First-principles data

DFT (r2SCAN) predicts that Y11Ru4In9 (Cmmm, #65) has a NN Ru–In separation of 2.78 Å, a NN Y–Ru separation of 2.89 Å and a NN Y–In separation of 3.14 Å.

r2SCAN+U gives CaVO3 (P-1) a NN V–O separation of 1.78 Å and a NN Ca–O separation of 2.27 Å.